At the r2SCAN+rVV10 level, Li₂ZrC₃N₆ (R3̄c) shows a net magnetization of 0.00 Bohr magnetons per atom.
At the r2SCAN level, CaPb2F6 (I4/mmm) shows a theoretical bandgap energy of 4.95 eV.
At the HSE06 level, Cd₃O₂S (Cmc2₁) shows a net magnetization of 0.00 Bohr magnetons per atom.
According to r2SCAN+rVV10, CsScH3 (P63/mmc) has a net magnetization of 0.00 Bohr magnetons per atom.
At the r2SCAN level, U₃Sr₂Na₂O₁₂ (R3̄m) shows a ΔH_f of -3.17 eV atom⁻¹.
At the r2SCAN level, IrBO₃ (R3̄c) shows a Fröhlich electron–LO-phonon coupling constant α for the conduction band of 0.57, a large electron polaron binding energy of 61.2 meV, an average LO phonon energy of 110 meV, an electronic dielectric constant used for the polaron calculation of 6.05 and an ε_static (polaron model input) of 7.4.
At the Boltzmann equation in r2SCAN level, natrotantite (Ta₄Na₂O₁₁) (temperature: 300) shows an average κ_L (r2SCAN, 300 K) of 1.9 W/(m·K), a lattice thermal conductivity along the least conductive direction at 300 K (BTE, r2SCAN) of 1.56 W/(m·K), a ratio of maximum to minimum directional lattice thermal conductivity at 300 K from the Boltzmann transport equation with the r2SCAN functional of 1.65, a r2SCAN Boltzmann-equation mean phonon linewidth relative to frequency at 300 K of 5.5 % and an off-diagonal share of the lattice thermal conductivity at 300 K from r2SCAN Boltzmann transport of 35 %.
According to r2SCAN, AlInZnO₄ (R3m) has a crystallographic density D_x of 5.76 g/cm^3, an energy above the lowest-energy combination of other phases of 53 meV per atom and an energy of cohesion of 4.98 eV atom⁻¹.